First-principles data

Formula  Space group  System  Functional  Remark  Formation enthalpy [eV]
Sc4BBrCl4  C2/m  neutral B-on-Cl antisite (4-fold site), 30-atom cell, from the pure elements  HSE  doubtful: it includes the strain energy of another functional's geometry  4.96
rhombohedral KIO3 (potassium iodate)  No. 146  Vac_K^0 center (12-fold site), 40-atom cell, from the pure elements  WC  doubtful: it includes the strain energy of another functional's geometry  5.07
BaHBr2  P2/m  neutral Br vacancy (14-fold site), 32-atom cell, from the pure elements  HSE  doubtful: it includes the strain energy of another functional's geometry  4.16
cubic F1 H3 K4  No. 221  Vac_H^0 center, 32-atom cell, from the pure elements  r²SCAN  -  1.21